When the (10-10) surface of Zn3Al2S6 (R3) is calculated with r²SCAN, the E_surf is 0.65 J/m^2.

When AlBaGe(10-12) (No. 187) is calculated with r²SCAN, the E_surf is 0.80 J/m^2.

We ran r²SCAN on the (10-11) surface of Rb2HfTe3O12 (R-3m) and found that its E_surf is 0.94 J/m^2.

We ran r2SCAN+rVV10 on the (0001) surface of BiGeTe3 (P-31m) and found that its E_surf is 0.14 J/m^2.